First-principles data

Ga$_{2}$IrHf$_{2}$ (space group P4/mnc, no. 128); r2SCAN; nearest neighbours (Ga–Ga): 2.48 Å; nearest neighbours (Ir–Ga): 2.59 Å; nearest neighbours (Hf–Ga): 2.68 Å